Calculated properties

| Crystal | Space group | Case | Theory | Strain-induced change in total energy [meV per atom] | Mean in-plane stress (negative in compression) [GPa] |
|---|---|---|---|---|---|
| trigonal Sc2AlN3 | P-3m1 | (0001) in-plane biaxial strain of +0.8% | r²SCAN | 2.068 | 4.278 |